non-crystalline HfO2 with 6.7 surface OH groups per square nanometer, GaCl3 adsorbed on a full inhibitor layer of (dimethylamino)trimethylsilane (bound by SiMe3(NMe2) + H* → SiC3H9* + C2H7N; 2.5 per nm²), simulation cell cross-section 1.19 nm² by transition-state theory on r2SCAN+rVV10 (remark: not checked against measurements; one patch of a glass that a learned potential made; with estimated vibrations) → k_B T² d ln k_des/dT for molecular desorption at 250 °C 1.88 eV, log₁₀ of the Arrhenius prefactor for desorption of the intact molecule, in s⁻¹, at 250 °C 18.2, log10 of the rate coefficient for molecular desorption in s⁻¹ at 150 °C -4.2, log10 of the rate coefficient for molecular desorption in s⁻¹ at 250 °C 0.1, log10 of the rate coefficient for molecular desorption in s⁻¹ at 350 °C 3.0
bare ruthenium(0001), tris(acetylacetonato)ruthenium adsorbed on a full inhibitor layer of bis(dimethylamino)dimethylsilane (bound by SiMe2(NMe2)2 → SiC6H17N2* + ½ H2; 1.9 per nm²), simulation cell cross-section 1.57 nm² by transition-state theory on r2SCAN+rVV10 (remark: not checked against measurements; with estimated vibrations) → k_B T² d ln k_des/dT for molecular desorption at 250 °C 0.97 eV, log₁₀ of the Arrhenius prefactor for desorption of the intact molecule, in s⁻¹, at 250 °C 19.6, log10 of the rate coefficient for molecular desorption in s⁻¹ at 150 °C 8.0, log10 of the rate coefficient for molecular desorption in s⁻¹ at 250 °C 10.2, log10 of the rate coefficient for molecular desorption in s⁻¹ at 350 °C 11.7
methylated amorphous SiO2 (a model of SiOCH), with 2.8 Si-CH3 and 1.4 OH per nm², carrying the product of O-H* + Ru(acac)2(CO)2 → O-Ru(acac)(CO)2* + Hacac, H2 adsorbed, simulation cell cross-section 1.45 nm² by transition-state theory on r2SCAN+rVV10 (remark: not checked against measurements; one patch of a glass that a learned potential made; the slab may have a lower form) → k_B T² d ln k_des/dT for molecular desorption at 250 °C 0.42 eV, log₁₀ of the Arrhenius prefactor for desorption of the intact molecule, in s⁻¹, at 250 °C 15.5, log10 of the rate coefficient for molecular desorption in s⁻¹ at 150 °C 10.4, log10 of the rate coefficient for molecular desorption in s⁻¹ at 250 °C 11.4, log10 of the rate coefficient for molecular desorption in s⁻¹ at 350 °C 12.0, log10 of the rate coefficient for molecular desorption in s⁻¹ at 450 °C 12.5
bare tungsten(110), bis(acetylacetonato)dioxomolybdenum adsorbed on a full inhibitor layer of butanethiol (bound by BuSH → C4H9S* + ½ H2; 6.1 per nm²), simulation cell cross-section 1.48 nm² by transition-state theory on optB88-vdW//r2SCAN+rVV10 (remark: not checked against measurements; with estimated vibrations) → k_B T² d ln k_des/dT for molecular desorption at 250 °C 0.78 eV, log10 of the rate coefficient for molecular desorption in s⁻¹ at 150 °C 9.3, log10 of the rate coefficient for molecular desorption in s⁻¹ at 250 °C 11.1, log10 of the rate coefficient for molecular desorption in s⁻¹ at 350 °C 12.3
bare TiN(100), bis(cyclopentadienyl)nickel adsorbed on a full inhibitor layer of aniline (bound by aniline → C6H6N* + ½ H2; 4.5 per nm²), 1.78 nm² cell by transition-state theory on r2SCAN+rVV10 (remark: not checked against measurements; its electronic state is in doubt; with estimated vibrations) → k_B T² d ln k_des/dT for molecular desorption at 250 °C 0.38 eV, log₁₀ of the Arrhenius prefactor for desorption of the intact molecule, in s⁻¹, at 250 °C 16.7, log10 of the rate coefficient for molecular desorption in s⁻¹ at 150 °C 12.1, log10 of the rate coefficient for molecular desorption in s⁻¹ at 250 °C 13.0